{"formula": "Ti₄Fe", "sg": "I4/m, no. 87", "case": "(001) in-plane biaxial strain of +1.6%", "xc": "BEEF-vdW", "calculated VBM–CBM gap [eV]": 0.00}